Computed values

compound	space group	case	functional	result	measured
La5Ag4Sn	P4/mmm	+3.38% shear strain between [110] and [001]	r2SCAN+SOC	calculated band gap 0.00 eV	-
VMo3Se8	No. 187	-	rev-vdW-DF2	N(E) within ~0.4 eV of EF 0.206 states/eV per atom; spin polarisation of the electronic states near the Fermi level -12.19 %; largest local magnetic moment (spin contribution) 0.813 μ_B	-
Ni6PdPt2Co3	No. 25	-	EAM (force field)	incompressibility 191 GPa	-
B2 RhAl	Pm-3m	-1.5% biaxial strain in the (001) plane	r²SCAN	crystallographic density Dx 8.289 g/cc; average nearest-neighbour interatomic distance 2.567 Å; d_min(Rh–first shell) 2.567 Å; distance from Rh to its farthest first-shell neighbor 2.567 Å; strain along the (001) plane normal 1.587 %	unstrained RhAl (Pm-3m): density 8.1 g/cm³ (X-ray)
In4P2BiSb	No. 6	-	r²SCAN	unit cell dimension a 4.416 Å; lattice constant b 8.869 Å; lattice parameter c 6.320 Å; crystallographic density Dx 5.715 g/cc; average nearest-neighbour interatomic distance 2.671 Å	-
Hf2PdSb3	P-4m2	-	GGA-PBEsol	N(E) within ~0.2 eV of EF 0.527 states/eV per atom; G_VRH 40.82 GPa; VRH Young's modulus 109.6 GPa; single-crystal elastic constant C11 153.7 GPa; single-crystal elastic constant C12 111.1 GPa; single-crystal elastic constant C13 83.01 GPa	-
La4SbAs2Te	No. 10	-	r²SCAN	E_form -1.81 eV/atom	-
Li2Pt2La4In7Mg	No. 1	biaxially strained by -1% in the (001) plane	r²SCAN	unit cell dimension a 5.901 Å; lattice constant b 8.746 Å; lattice parameter c 8.823 Å; crystallographic density Dx 7.763 g/cc; average nearest-neighbour interatomic distance 2.870 Å; d_min(Li–first shell) 2.752 Å	-